DFT results

| Crystal | Symmetry | System | Functional | Remark | Result |
|---|---|---|---|---|---|
| InB₂P₂As | P3m1 | Sb on the As site, 1 out of 4 | DFT-r2SCAN | - | density of states within about 0.4 eV of the Fermi level 0.121 states/eV per atom |
| In₅S₇(110) slab | C2/m | slab thickness = 7.2 Å | DFT-r2SCAN | - | calculated smallest direct gap 0.283 eV |
| Ru₂CoNi(112̄0) slab | P6̄m2 | slab thickness = 6.5 Å | DFT-PBEsol | - | work function 4.62 eV |
| Ca₅Mg | P6̄2m | neutral Ca-site vacancy (next to 10 Ca and 2 Mg), supercell size: 36 atoms | DFT-r2SCAN | - | density of states within about 0.4 eV of the Fermi level 1.030 states/eV per atom |
| Mg₇Pd₂Ag(112̄0) slab | P3m1 | slab thickness = 4.6 Å | DFT-r2SCAN | - | work function 3.56 eV |
| TaWS3Se | P1 | In substituting for Ta (next to 6 S), 1 in 4 | DFT (LDA) | doubtful: the cells may differ in a second way, such as a distortion that only some of them made, so their differences needn't come from the stated change | density of states within about 0.4 eV of the Fermi level 0.471 states/eV per atom |
| Ti₃Sn | Pm3̄m | Gd on the Ti site, 1 out of 24 | DFT-PBEsol | - | lattice constant a 4.139 Å; mean distance from the doped site to its 12 nearest neighbours 3.010 Å; change in volume per atom 1.959 % |
| BaGaAlTe₄ | P4/nbm | - | DFT (LDA) | - | hole mass (harmonic mean over directions) 0.602 m_e |
| Sr₅Ca₂(001) slab | C2/c | slab thickness = 5.3 Å | WC | - | work function 1.32 eV |
| YZrGe | I4/mmm | (100) surface, 8.2 Å film | r²SCAN+SOC | - | density of states within about 0.2 eV of the Fermi level 1.176 states/eV per atom |
| rhodium(III) fluoride (RhF₃) | Fd3̄m | neutral F-site vacancy, supercell size: 32 atoms | r²SCAN+D3(BJ) | - | net spin moment of the cell 1 μB; largest spin moment on one atom 0.325 μB |
| ZrNbSe₂Te₂ | P2/m | Cl on the Te site, 1 out of 8 | rVV10 | - | density of states within about 0.4 eV of the Fermi level 0.490 states/eV per atom |